First-principles data

| formula | case | method | remark | total electron-impact ionization cross section at 12 eV [Å²] | total electron-impact ionization cross section at 15 eV [Å²] | total electron-impact ionization cross section at 20 eV [Å²] | total electron-impact ionization cross section at 30 eV [Å²] | total electron-impact ionization cross section at 50 eV [Å²] | total electron-impact ionization cross section at 70 eV [Å²] |
|---|---|---|---|---|---|---|---|---|---|
| gaseous Si(CH2SiMe3)Cl3 | name: trichloro(trimethylsilylmethyl)silane | binary-encounter-Bethe (BEB) theory on G0W0 levels//ωB97X-D3(BJ) | not checked against measurements | 0.372 | 3.40 | 10.5 | 20.2 | 27.5 | 28.6 |
| gaseous SiMe3(iBu) | name: isobutyltrimethylsilane | binary-encounter-Bethe (BEB) theory on G0W0 levels//ωB97X-D3(BJ) | not checked against measurements | 0.587 | 3.09 | 9.16 | 17.7 | 24.1 | 25.2 |
| gaseous InH3(AsH3) | name: (arsine)trihydridoindium | binary-encounter-Bethe (BEB) theory on G0W0 levels//ωB97X-D3(BJ) | not checked against measurements | 0.848 | 2.39 | 5.15 | 8.54 | 10.9 | 11.1 |
| gaseous CrO2(OEt)2 | name: diethoxodioxochromium | binary-encounter-Bethe (BEB) theory on Hartree-Fock orbitals with an ωB97M-V threshold | not checked against measurements; its ionization threshold is unsure | 0.136 | 0.823 | 3.94 | 9.69 | 15.4 | 17.3 |